With WC, we obtain for manganese beryllium zinc oxide (MnBeZn$_2$O$_4$) (I$\bar{4}$2m) (remark: doubtful: it includes the strain energy of another functional's geometry) an E$_f$ of -1.72 eV per atom. With MS1, we obtain for Cu$_2$CdGeS$_2$Se$_2$ (Fmm2) (remark: doubtful: it includes the strain energy of another functional's geometry) an E$_f$ of -0.34 eV per atom. Calculations on CaSiAs$_2$ (I$\bar{4}$2d) with PET-OMAD-S (machine-learned potential) yield an E$_f$ of -0.56 eV per atom. Calculations on Mg$_2$CdZnTe$_2$Se$_2$ (Pmm2) with DFT-HSE06 yield an E$_f$ of -0.94 eV per atom. With GAM, we obtain for half-Heusler TiPtSn (F$\bar{4}$3m) an E$_f$ of -0.38 eV per atom. Calculations on LaPtGe$_2$Si (I4mm) with DFT-HSE06 yield an E$_f$ of -0.88 eV per atom. Calculations on the Cu-Ga compound Cu$_3$Ga (Fm$\bar{3}$m) with RPA@PBEsol (remark: doubtful: it includes the strain energy of another functional's geometry) yield an E$_f$ of -0.12 eV per atom. With SOGGA, we obtain for AuCuGa2Se4 (I-42m) an E$_f$ of -0.32 eV per atom. Calculations on NaPSe$_3$ (C2/m) with PET-OMat-S (machine-learned potential) yield an E$_f$ of -0.44 eV per atom. Calculations on α-Rh$_2$As with RPA@r2SCAN yield an E$_f$ of -0.45 eV per atom. With DFT-HSE06, we obtain for lanthanum cobalt silicide (LaCoSi$_2$) (Cmcm) (remark: doubtful) an E$_f$ of -0.72 eV per atom. With DFT-PBEsol, we obtain for Al$_2$S$_2$Se (Cc) an E$_f$ of -0.97 eV per atom. Calculations on Be2CuGaS4 (I-42m) with r2SCAN+D4 yield an E$_f$ of -1.01 eV per atom. Calculations on MgZn4O5 (I4/m) with DFT-PBEsol yield an E$_f$ of -1.64 eV per atom. Calculations on Sr$_3$Sc$_2$Li$_2$O$_5$Se$_2$ (I4/mmm) with MACE-MPA-0 (machine-learned potential) yield an E$_f$ of -2.72 eV per atom. Calculations on cesium potassium telluride (Cs$_3$KTe$_2$) (P$\bar{4}$m2) with vdW-DF yield an E$_f$ of -1.23 eV per atom. Calculations on indium tin gallium fluoride (InSnGaF$_6$) (P3) with DFT-HSE06 (remark: doubtful: it includes the strain energy of another functional's geometry) yield an E$_f$ of -2.33 eV per atom. Calculations on lanthanum copper zinc germanide (LaCuZnGe$_2$) (I$\bar{4}$m2) with rSCAN (remark: doubtful: it includes the strain energy of another functional's geometry) yield an E$_f$ of -0.55 eV per atom. Calculations on the Mg-Cd-Zr-Zn compound MgCd$_3$Zr$_4$Zn$_4$ (I4mm) with DFT-PBEsol yield an E$_f$ of -0.13 eV per atom. Calculations on calcium zirconium niobium boride (CaZrNb$_2$B$_8$) (Immm) with BEEF-vdW yield an E$_f$ of -0.71 eV per atom. With DFT-PBEsol, we obtain for CaLuS2 (P4/mmm) an E$_f$ of -2.05 eV per atom. Calculations on Ga$_6$NP$_5$ (Pmm2) with DFT (LDA) (remark: doubtful: it includes the strain energy of another functional's geometry) yield an E$_f$ of -0.38 eV per atom. Calculations on Zr$_2$TiSiO$_8$ (Imm2) with DFT-r2SCAN yield an E$_f$ of -3.33 eV per atom. With DFT-r2SCAN, we obtain for La2InSn (P4/mmm) an E$_f$ of -0.73 eV per atom.